We ran r2SCAN meta-GGA on the (10-11) surface of beta-MoB2 (R-3m) (ending in B over B and Mo) and found that its surface formation energy is 3.05 J/m^2. When a (101) slab of Cu4Ge (I4/m) (Cu termination above Cu and Ge) is calculated with r2SCAN meta-GGA, the surface formation energy is 1.43 J/m^2. We ran r2SCAN+rVV10 on a (0001) slab of Zr2NaAsTe2 (R-3m) (half a layer of Na termination above Te) and found that its surface formation energy is 0.63 J/m^2. When the (10-110) surface of PbSb2Te4 (R-3m) (ending in Te over Sb) is calculated with r2SCAN+rVV10, the surface formation energy is 0.34 J/m^2. When a (001) slab of Pd4S (tetrapalladium sulfide) (P-42_1c) (half a layer of S termination above 2 Pd) is calculated with r2SCAN meta-GGA, the surface formation energy is 1.27 J/m^2. We ran r2SCAN+rVV10 on a (0001) slab of La5Sb3Br (P6_3/mcm) (half a layer of La2Br termination above La3Sb3) and found that its surface formation energy is 0.95 J/m^2. When a (0001) slab of Tb5Sb3 (P6_3/mcm) (half a layer of Tb termination above Tb3Sb3) is calculated with r2SCAN+rVV10, the surface formation energy is 1.15 J/m^2. We ran r2SCAN meta-GGA on a (111) slab of Pt6Ca2B (Fm-3m) (CaPt3 termination above B) and found that its surface formation energy is 1.47 J/m^2.